Simulation summary

C15H12Br2N2O3 in Cc was studied in r²SCAN+rVV10 with HSE06 band edges, where its p type limit above valence band equals 1.32 eV.

Within r²SCAN with HSE06 band edges, zinc-blende Ge0.5Si0.5 is found to have a p type limit above valence band of -1.51 eV and a n type limit below conduction band of -0.66 eV.